First-principles data

According to GGA-PBEsol, the band of the Si-N stretch of NH2 bonded to Hf and Si (the higher in wavenumber of 2 such; one mode per cell) at the reacting site before the step N-HfCl2(NH2)* + NH3 → N-HfCl(NH2)2* + HCl (earlier: HfCl4 binds at N-H and loses Cl as HCl, then NH3 replaces the grafted group's Cl with NH2, releasing HCl) on β-Si3N4(0001) with 6.0 NH2/nm² and 6.0 NH/nm² (cell area 1.5 nm²) (remark: such values missed their lab check in r2SCAN+rVV10) has a harmonic vibrational wavenumber ν̃ of 826 cm-1.